Calculated properties

Ba3Pt2Zn2As4 (P-3m1) by r2SCAN+rVV10 -> real permittivity ε′ at 633 nm 5.0, absorptive part ε2 of the complex permittivity for 633 nm light 7.9